Computed values

According to PET-MAD-S 1.6 (machine-learned potential), zincblende SnGe has an average volume per atom of 29 Å^3/atom.

At the DFT (PBE) level, rhombohedral InAuSTe (space group R3m) shows an average volume per atom of 30 Å^3/atom.

At the DFT (PBEsol) level, monoclinic Bi2In2Ni3 (space group C2/m) ((010) plane strained biaxially by +2.4%) shows an average volume per atom of 19 Å^3/atom.

At the SevenNet-0 (machine-learned potential) level, K4AgAuBi2 (space group C2/m) (+0.5% biaxial strain in the (100) plane) shows an average volume per atom of 36 Å^3/atom.